DFT results

According to r²SCAN, Ni2FeSe4 in C2/m has a resistivity times mean free path along worst axis of 35.4 ×10⁻¹⁶ Ω m² and a spin polarisation of current of -48 %.
At the r²SCAN level, CuAl4 in I4/m shows a resistivity times mean free path along worst axis of 7.70 ×10⁻¹⁶ Ω m².